Within r2SCAN on HSE06 geometries, a Cl(C)-Ga(Si) pair in 4H-carborundum (4H polytype, charge -1, spin 1/2, on the hexagonal site of C and the hexagonal site of Si, about C1 symmetry, nucleus: Si with 4 C at 1.88 to 1.89 Å and 1 Si at 2.64 Å, 2.64 Å from the atom with the most spin) (remark: the isotropic part lacks core polarization) is found to have an isotropic ²⁹Si hyperfine coupling a of -28.4 MHz and an axial ²⁹Si hyperfine coupling b (A∥ = a + 2b) of -1.05 MHz. An Al(Si)-B(Si) pair in sinoite (disilicon dinitride oxide) (charge 0, spin 1, about C1 symmetry, nucleus: N with 1 B at 1.66 Å and 2 Si at 1.81 to 1.82 Å, 2.64 Å from the atom with the most spin) was studied in HSE06, where its isotropic ¹⁴N hyperfine coupling a equals 16.1 MHz, its axial ¹⁴N hyperfine coupling b (A∥ = a + 2b) equals 19.0 MHz, its quadrupole coupling eQVzz/h of ¹⁴N equals 3.84 MHz, its field-gradient asymmetry η equals 0.14, its net spin on the atom (in its Voronoi cell) equals 0.802 electrons and its net s spin on the atom (in its PAW sphere) equals 0.022 electrons. Within r2SCAN+rVV10, Br/ZrN(100) with 14.3 Br atoms nm⁻² adsorbed on the originally clean surface (0.84 nm² cell) (remark: a rebuilt layer, which a real surface needn't reach; its electronic state is in doubt) is found to have a number of broken back bonds in the cell of 28. a freestanding (100)-oriented ZrO2 thin film 6 cation layers thick, cut from the ferroelectric orthorhombic Pca2_1 phase (polar axis c, 1×2 cell, bare, doped with 2 Dy for Zr and 1 O vacancy per 51 Å² cell, dopants in the second cation layer) was studied in one-shot HSE06 on r2SCAN+rVV10 orbitals and geometries (remark: not checked against measurements; the doped film is only metastable; the k-mesh can miss a band edge; 4f levels left out), where its ionisation energy (face near the dopants) equals 7.96 eV, its ionisation energy (far face) equals 8.34 eV, its electron affinity (face near the dopants) equals 2.97 eV, its electron affinity (far face) equals 3.35 eV and its calculated band gap (counting any surface states) equals 4.99 eV. Within r2SCAN, Ru vacancy migration in Ru2Al3 [I4/mmm, #139] (self-diffusion) (remark: not checked against measurements; activation energies built on it missed their lab check) is found to have a migration barrier (within the (001) plane) of 3.10 eV and a upper bound on the migration barrier (in all three dimensions) of 6.72 eV. Within PBE0-D3(BJ)//ωB97X-D3(BJ), the product complex of the gas-phase protolysis Rh(EtCp)(CO)2 + CH3OH → Rh(CH3O)(CO)2 + EtCpH (singlet; EtCpH: 1-ethylcyclopentadiene) (remark: not checked against measurements) is found to have an enthalpy at 298 K relative to the separated reactants of 71.5 kJ/mol. Sc-V co-doped m-ZrO2 (P21/c), 6.25 cat% Sc and 6.25 cat% V (stress-free, one quasi-random Zr28Sc2V2O64 cell) was studied in HSE06 on r2SCAN+rVV10 geometries (remark: not checked against measurements), where its energy relative to the polar Pca21 phase equals -51.5 meV per formula unit. A surface Si atom (bonded to 3 N, and to N of the adsorbate; 0.2 Å below the adsorbate-free surface's top heavy atom; Si-N 1.72 to 1.77 Å, Si-adsorbate N 1.84 Å) beside intact adsorbed Sn(NMe2)4 on bare β-Si3N4(0001) (coverage 0.67 per nm²) was studied in PBEsol ΔSCF on r2SCAN+rVV10 geometries (remark: its lab check passed, but had no case like this; the surface is metastable, as it has a lower form), where its core-level Si 2p3/2 binding energy (from the vacuum level of the adsorbate-free surface, calibrated to one measured line) equals 107.42 eV and its core-level Si 2p3/2 binding-energy shift (relative to the substrate's own line) equals 0.69 eV. Within r2SCAN, interstitial B at the tetragonal MoSi2(110)/Ti(0001) coincidence interface (one solute atom per 0.71 nm², matched at 4:9 surface cells, rotated by 0.1°, Ti strained by 2.8% and 2.5%) (remark: this method missed its lab check; an idealized interface, with no sites tried inside the Ti; a lower, rearranged form isn't counted; the conductor would break within itself first) is found to have a Rice-Wang change in the work of separation per solute atom (negative if embrittling) (solute on the Ti fracture surface) of -0.36 eV and a change in the work of separation per area (solute on the Ti fracture surface) of -0.08 J/m². Within RPBE + transition-state theory with a kT/h prefactor, a near-interface Ge dangling bond with two Si and one Ge back-bonds at SiO2 on strain-relaxed Si0.25Ge0.75(001) (0.9 Å into the Si0.25Ge0.75 from interface 1, total charge 0, reaction: Ge-H → bare Ge + H on a nearby anion) (remark: one path at one site in one model; the same calculation in HSE06 missed its lab check) is found to have a log10 of the zero-point-corrected forward rate per second (at 125 °C) of -9.4 and a log10 of the zero-point-corrected forward rate per second (at 400 °C) of -0.1. Within DD-PBE0 on HSE06 geometries, N on O's site next to Sr on Zr's site in monoclinic ZrO2 [P21/c] (charge +2, spin 1/2, on the O site with 3 Zr at a mean 2.09 Å, about C1 symmetry, nucleus: Zr with 6 O at 2.07 to 2.20 Å and 1 N at 2.41 Å, 2.41 Å from the atom with the most spin) is found to have a quadrupole coupling eQVzz/h of ⁹¹Zr of -46.5 MHz and a net spin on the atom (in its Voronoi cell) of -0.004 electrons. A Si(C)-H(i) pair in C (carbon) [Fd-3m, #227] (net spin 1 μB at charge 0 and 0 μB at charge -1, in a metastable form at charge 0) was studied in DD-r2SCAN (remark: the pair isn't bound at some charges), where its mass-weighted displacement ΔQ between the charge states (0/-1) equals 0.71 amu^½ Å and its largest displacement of an atom between the charge states (0/-1) equals 0.11 Å.